{"formula": "NV⁻ center in 3C-SiC with C at a back site under (−1, −1.6, +0.5)% strain", "xc": "ΔSCF r2SCAN", "zero-phonon line [eV]": 1.082}
{"formula": "hexagonal boron nitride with substitutional carbon at B(-1,-1), B(0,0), B(1,1), N(-1,-1), N(-2,-2) and N(0,0), oxygen at N(-1,0) and beryllium at B(1,0) under an applied strain of (+1.8%, +1.8%)", "xc": "ΔSCF with r2SCAN (spin-purified singlet)", "zero-phonon line [eV]": 2.548}
{"formula": "NV⁻ centre (cap: 3 × Ge) in (−2, −2, +1.2)%-strained 3C-SiC", "xc": "PBE", "zero-phonon line [eV]": 1.174, "radiative lifetime [ns]": 68.8, "Stark dipole along z [D]": 2.09}